formula & symmetry & system & method & remark & root-mean-square displacement of the atoms from their lattice sites [Å] & largest principal strain against the perfect crystal at equal volume (in any cell, uncertain by up to 2 points) [%] & mean number of Al neighbors of an interstitial & mean number of Ir neighbors of an interstitial \\
\hline
IrAl & Pm-3m & randomly placed interstitial N atoms, 2.8 per 100 lattice sites, begun on the site that a DFT search chose & DFT (PBEsol) & the interstitials may not be on their most stable site; many interstitials left their starting site & 0.13 & 1.4 & 2.9 & 2 \\